Simulation summary

formula, system, theory, remark, result
the reaction RhO(EtCp)* → Rh(EtCp)* + O* on Rh(100), -, harmonic transition-state theory on rev-vdW-DF2, this method missed its lab check on barriers, "log10 of the backward rate constant in s⁻¹ (300 °C, per site at unit coverages) 8.8"
reaction Ru(C2H5)Cp(CO)2* → Ru(C2H4)Cp(CO)2* + H* on Ru(0001), -, harmonic transition-state theory on optB88-vdW//rev-vdW-DF2, "the same calculation in rev-vdW-DF2 missed its lab check on barriers; a ligand is bound by another atom than usual; an adsorbate's ring lies on the surface, and has nearly left its metal", "log10 of the backward rate constant in s⁻¹ (300 °C, per site at unit coverages) -6.2"
H2O2(a) → OOH(a) + H(a) on the Mo(110) surface with a preadsorbed oxygen density of 10.7 atoms/nm², 1.12 nm² cell, harmonic transition-state theory on optB88-vdW//rev-vdW-DF2, "the same calculation in rev-vdW-DF2 missed its lab check on clean surfaces' barriers; the layer rearranges into a lower form than its reference; a bond is so stretched that an adsorbate may be little more than its pieces; a pose with a barely broken bond is lower; includes a transfer of charge that depends on the cell, and is probably overstated; an adsorbed state may be short-lived; the layer has a lower arrangement that the search missed; only an estimate, as no saddle converged", "log10 of the backward rate constant in s⁻¹ (300 °C, per site at unit coverages) -5.8"
the reaction HCOOH* + F* → HCOO* + HF* on Ir(100), -, harmonic transition-state theory on optB88-vdW//rev-vdW-DF2, the same calculation in rev-vdW-DF2 missed its lab check on barriers, "log10 of the backward rate constant in s⁻¹ (300 °C, per site at unit coverages) 7.0"
"dissociation of adsorbed Si3H8 into adsorbed SiH3SiH2SiH2 and H on the Cl-covered, Si-terminated Mo3Si(110) surface (8.9 Cl nm⁻²)", 1.35 nm² cell, harmonic transition-state theory on r2SCAN+rVV10//rev-vdW-DF2, "the same calculation in rev-vdW-DF2 missed its lab check on clean surfaces' barriers; the surface itself rearranges; the layer rearranges into a higher form than its reference, and a lower one may exist; an adsorbed state may be short-lived; the barrier may be too high, as the path starts above the reactants' lowest state; the saddle has no imaginary mode on a rigid slab; the barrier may be too low, as DFT didn't follow the whole path", "log10 of the backward rate constant in s⁻¹ (300 °C, per site at unit coverages) 0.5"
elementary step SiH4* → SiH3* + H* on the Co/Si-terminated CoSi(100) surface precovered by 0.6 iPr-dad nm⁻², "1.56 nm² cell, iPr-dad: 1,4-diisopropyl-1,4-diazabutadiene", harmonic transition-state theory on RPBE//rev-vdW-DF2, the saddle has no imaginary mode on a rigid slab; the saddle is mainly another motion than the bond's breaking, "log10 of the backward rate constant in s⁻¹ (300 °C, per site at unit coverages) 8.7; log10 of the reaction probability per collision from the gas (300 °C, if the layer doesn't block it) -0.2"
Co(CH2CHCH2)(CO)3* dissociation into Co(CH2CHCH2)(CO)2* and CO* on Co(0001), -, harmonic transition-state theory on r2SCAN+rVV10//rev-vdW-DF2, the same calculation in rev-vdW-DF2 missed its lab check on barriers; its magnetic state may differ from rev-vdW-DF2's; it probably has a faster way to split; the saddle is mainly another motion than the bond's breaking, "log10 of the backward rate constant in s⁻¹ (300 °C, per site at unit coverages) 6.3; log10 of the reaction probability per collision from the gas (300 °C) 0.0"
CH3CHCH2(ad) → CH2CHCH2(ad) + H(ad) on Al/Co-terminated CoAl(110) precovered with AlCl at 6.6 × 10¹⁴ cm⁻², 0.91 nm² cell, harmonic transition-state theory on rev-vdW-DF2, "this method missed its lab check on clean surfaces' barriers; an adsorbed state may be short-lived; the layer rearranges into a higher form than its reference, and a lower one may exist", "log10 of the backward rate constant in s⁻¹ (300 °C, per site at unit coverages) 2.7"
reaction SiH2Cl2* → SiH2Cl* + Cl* on Ni-terminated δ-Ni2Si(100) (axes b < a < c) precovered with 5.7 Cl per nm², 1.05 nm² cell, harmonic transition-state theory on rev-vdW-DF2, "this method missed its lab check on clean surfaces' barriers; the barrier may be too high, as the path starts above the reactants' lowest state", "log10 of the backward rate constant in s⁻¹ (300 °C, per site at unit coverages) 4.5; log10 of the reaction probability per collision from the gas (300 °C, if the layer doesn't block it) -0.2"
splitting of SiCl3N(CH3)2* into N(CH3)2* + SiCl3* on the mixed cobalt/silicon-terminated CoSi2(110) surface, -, harmonic transition-state theory on RPBE//rev-vdW-DF2, DFT didn't follow the whole path, "log10 of the backward rate constant in s⁻¹ (300 °C, per site at unit coverages) -0.8; log10 of the reaction probability per collision from the gas (300 °C) -17.5"
reaction CO* → C* + O* on Si-terminated tetragonal WSi2(112) precovered with 14.5 Si per nm², 1.24 nm² cell, harmonic transition-state theory on r2SCAN+rVV10//rev-vdW-DF2, the same calculation in rev-vdW-DF2 missed its lab check on clean surfaces' barriers; the surface itself rearranges; the layer rearranges into a lower form than its reference; an adsorbed state may be short-lived; the search may have missed a lower arrangement of the layer, "log10 of the backward rate constant in s⁻¹ (300 °C, per site at unit coverages) -11.5"
reaction Al(CH3)* → Al* + CH3* on Al/Rh-terminated RhAl(110) precovered with 5.9 Al(CH3) per nm², 1.01 nm² cell, harmonic transition-state theory on RPBE//rev-vdW-DF2, "the layer rearranges into a higher form than its reference, and a lower one may exist; the barrier may be too high, as the path starts above the reactants' lowest state; the saddle has no imaginary mode on a rigid slab", "log10 of the backward rate constant in s⁻¹ (300 °C, per site at unit coverages) 10.9"